Calculated properties

InAl3N4 (P-43m); r²SCAN; mass per unit volume 4.52 g/cc; signed distance to the hull of all other phases (positive above) 81 meV atom⁻¹; cohesive energy per atom 5.21 eV atom⁻¹
CoNi2OsRhIr2Pt3 (P4mm, no. 99); r²SCAN; formation energy per atom -0.06 eV atom⁻¹
magnesium zirconium nitride MgZr2N3 (Immm, no. 71); r²SCAN; mean atomic volume 11.6 Å3/atom
Zn2GaO2N (Cmc21), (010) surface; r²SCAN; E_vac − E_VBM 5.83 eV
CuHgTeBr (Pmma); HSE06+D3; calculated smallest valence-to-conduction band separation at the same k-point 1.97 eV; calculated band gap with SOC 1.99 eV; mass per unit volume 7.01 g/cc; signed distance to the hull of all other phases (positive above) 43 meV atom⁻¹
(310)-oriented Mo2TeI2 surface (Cmcm, no. 63); r2SCAN+rVV10; surface energy γ 0.26 J/m^2
Sc2Zr3PbB8Bi (P3m1, no. 156); r²SCAN; mass per unit volume 7.05 g/cc; cohesive energy per atom 6.16 eV atom⁻¹; N(EF) 0.304 per eV per atom
alpha-BiB3O6; r²SCAN; formation energy per atom -2.29 eV atom⁻¹